DFT results

When orthorhombic Ba2CuO3 (Immm, No. 71) is calculated with r²SCAN+rVV10, the incompressibility is 96 GPa. We ran r2SCAN meta-GGA on ThGe (P63/mmc) and found that its average vacancy-set energy is 2.86 eV. We ran r²SCAN+U on cubic LiTl2CeF6 (Fm-3m, No. 225) and found that its density is 6.78 g/cc and its energy relative to competing phases is 93 meV/atom. When the (114) surface of SrSO4 (I41/a) is calculated with r2SCAN meta-GGA, the surface energy is 0.60 J m⁻². When TiMoAl2 (P4/mmm) is calculated with r2SCAN meta-GGA, the magnetization M is 0.00 μ_B/atom. When tetragonal BaAu2SnSe4(001) surface (P-421c, No. 114) is calculated with r2SCAN meta-GGA, the surface energy is 0.20 J m⁻². We ran the study of adsorption in HSE06 (starting from r²SCAN's structures) on hexagonal Ni3In2Bi(0001) surface (P6/mmm, No. 191) and found that its H adsorption energy (HSE06) is -1.05 eV and its S adsorption energy (HSE06) is -1.74 eV. We ran r²SCAN+rVV10 on MgMo2O6 (P42/mnm) and found that its cell volume per atom is 10.8 Å³ per atom. We ran r²SCAN+rVV10 on Tl(IO3)(SeO4) (P-1) and found that its formation energy per atom is -0.59 eV atom⁻¹. When monoclinic Hf2ZrTi2Os5Ir5Al5 (C2, No. 5) is calculated with r2SCAN meta-GGA, the incompressibility is 247 GPa. When Zr5Al3N (P63/mcm) is calculated with r2SCAN meta-GGA, the formation energy per atom is -0.80 eV atom⁻¹. When monoclinic TiWO5 (P21, No. 4) is calculated with GGA-PBEsol, the formation energy per atom is -2.48 eV atom⁻¹. We ran r2SCAN meta-GGA on a Na_i center in orthorhombic disodium metasilicate (Na2SiO3) (Cmc21, No. 36) and found that its Na binding energy (one added atom) is -2.49 eV, its insertion voltage for a single Na atom is -2.49 V, its effective volume of one added sodium atom is 16.5 Å³, its change in total magnetization of the cell upon insertion of one Na atom is 0.00 Bohr magnetons and its onset potential for sodium insertion is -2.49 V. When the (211) surface of Ca4MgSn3 (I4/mcm) (another cut) is calculated with r2SCAN meta-GGA, the surface energy is 0.78 J m⁻². When orthorhombic TcP (Pnma, No. 62) is calculated with r2SCAN meta-GGA, the incompressibility is 235 GPa. We ran r2SCAN meta-GGA on monoclinic Nb7Mo2C8 (C2/m, No. 12) and found that its magnetization M is 0.00 μ_B/atom.